Calculated properties

crystal; space group; system; functional; surface energy [J m⁻²]
(101)-oriented MoScN₂ surface; #12; -; r2SCAN; 1.49
Sr5Au2O8; I4/mmm; (101) surface; r2SCAN+rVV10; 1.01
(111)-oriented MoTi₂Ge₂ surface; #127; -; r2SCAN; 1.92
ZnInAlO4; R3m; (11-20) surface; r2SCAN; 1.29
(210)-oriented BeCd₄Te₅ surface; #82; -; r2SCAN+rVV10; 0.40
(111)-oriented Ru₃ThC surface; #221; -; r2SCAN+rVV10; 2.46
(112̄2)-oriented Sn₃Zr₅O surface; #193; -; PBEsol; 1.53
(101)-oriented UCa₅N₅ surface; #12; -; r2SCAN+rVV10; 0.96
(211)-oriented CsCl-type CuSc surface; -; -; r2SCAN; 1.52
(001)-oriented inverse trirutile WCr₂O₆ surface; -; -; r2SCAN; 1.62
(010)-oriented Sc₂Ba₂O₅ surface; #55; -; r2SCAN+rVV10; 0.94
Fe2Co3Al; Cmmm; (131) surface; r2SCAN; 2.61
FeCo5Ga2; I4/mmm; (100) surface; r2SCAN; 1.88
(111)-oriented ordered Zr₀.₇₅Ti₀.₂₅Mo₂O₈ surface; #5; -; r2SCAN; 0.59
(116)-oriented Ru₃CoSc₄ surface; #139; -; r2SCAN; 2.01
(210)-oriented C15 Mg₂La surface; -; -; r2SCAN; 0.95